Task: estimate the DFT-LDA result for trigonal Al4CuCo3 (space group P3m1, trigonal).
Answer: net magnetic moment 0.4 μB/atom

Task: estimate the vdW-DF3-opt2 result for hexagonal SnTe2 (space group P6_3mc, hexagonal).
Answer: volume 31 Å³/atom

Task: estimate the r2SCAN meta-GGA result for cubic NiV7 (space group Im-3m, cubic).
Answer: lattice constant a 5.890 Å, density 6.749 g/cm³ and mean distance to the nearest neighbour 2.550 Å

Q: What does DFT (PBEsol) give for rhombohedral Al2Cu3AgPt2 (space group R3m, rhombohedral)?
A: The density of states within about 0.2 eV of the Fermi level is 0.292 states/eV per atom.

Task: estimate the r2SCAN meta-GGA result for orthorhombic Pb2Rb3CsSb4 (space group Amm2, orthorhombic).
Answer: density 4.823 g/cm³, mean distance to the nearest neighbour 3.300 Å, lattice constant a 6.291 Å, lattice constant b 7.124 Å, lattice constant c 19.83 Å and mean distance from the Pb site to its 4 nearest neighbours 3.215 Å

Q: What does r2SCAN meta-GGA give for tetragonal Pt2BaAs (space group I-42d, tetragonal)?
A: The calculated band gap is 0.0 eV.

Q: What does PET-OMat-S (machine-learned potential) give for tetragonal Cd2GeSiN4 (space group I-42m, tetragonal)?
A: The bulk modulus is 153 GPa.

Q: What does PET-OMAD-S (machine-learned potential) give for orthorhombic Cu2InRh (space group Pmm2, orthorhombic) (fixed RhAgCu2 cell)?
A: The bulk modulus is 202 GPa.

Q: What does DFT (PBEsol) give for rhombohedral ScAgSeS (space group R3m, rhombohedral)?
A: The formation energy is -1.1 eV/atom.

Task: estimate the PET-OMat-S (machine-learned potential) result for monoclinic Pb7SnIr2 (space group Cm, monoclinic) (ε_biax = +0.5% in the (001) plane).
Answer: volume 27 Å³/atom

Task: estimate the r²SCAN+D3(BJ) result for rhombohedral CaS2C2O6F6 (space group R-3, rhombohedral) (ε_biax = +1.2% in the (0001) plane).
Answer: calculated smallest direct gap 7.548 eV

Q: What does B3LYP give for tetragonal ordered Cd0.4Hg0.6Te (space group I-4m2, tetragonal)?
A: The calculated band gap is 0.6 eV.

Q: What does r2SCAN meta-GGA give for monoclinic AlCsTe2 (space group C2/c, monoclinic)?
A: The bulk modulus is 11 GPa.

Task: estimate the HSE06 hybrid DFT result for rhombohedral SnCdPb2Te4 (space group R3m, rhombohedral).
Answer: calculated smallest direct gap 0.993 eV

Q: What does DFT-LDA give for trigonal IrBaGeO6 (space group P312, trigonal)?
A: The calculated band gap is 0.0 eV.

Task: estimate the r2SCAN meta-GGA result for monoclinic Pd4Fe3 (space group C2/m, monoclinic).
Answer: bulk modulus 175 GPa